DFT results

- Br2 Cl1 Rb1 Sr1 [Cmcm]: r2SCAN+rVV10 nearest neighbours (Sr–Cl) 2.86 Å, nearest neighbours (Sr–Br) 3.05 Å, nearest neighbours (Rb–Cl) 3.27 Å
- Pt6 Rh5 W1 [Immm]: r2SCAN meta-GGA colour CIELAB (L*) 89, colour CIELAB (a*) 0.00, colour CIELAB (b*) 1, colour CIELAB (C*) 1
- Cu2 Pu1 Rb2 Se4 [C2/m]: r2SCAN+rVV10 hole mass (along b) 0.56 m_e, hole mass (along a) 4.6 m_e
- Pd3PtSi2 [Pmc21]: r2SCAN meta-GGA mean Bader basin volume (Pd) 15.7 Å³, mean Bader basin volume (Pt) 18.6 Å³, mean Bader basin volume (Si) 10.0 Å³
- Br5 Mn1 Np1 [C2/c]: r2SCAN+U+rVV10 electron mass (along [101]) 25 m_e
- Al1 Au2 Ba6 [Immm]: r2SCAN meta-GGA states at the Fermi level per eV per atom of its element (Ba 5d) 0.77, states at the Fermi level per eV per atom of its element (Au 5d) 0.032, states at the Fermi level per eV per atom of its element (Al 3p) 0.85
- Ti5NbBi2 [I4/mmm]: r2SCAN meta-GGA shear modulus 56.3 GPa, Young's modulus 145 GPa, Poisson ratio 0.29, density 8.23 g/cm³, hydrostatic bulk modulus 114 GPa, universal anisotropy index 0.18
- Mn1 Pd3 Sn4 Sr2 [P-4m2]: r2SCAN meta-GGA volume 24 Å³ per atom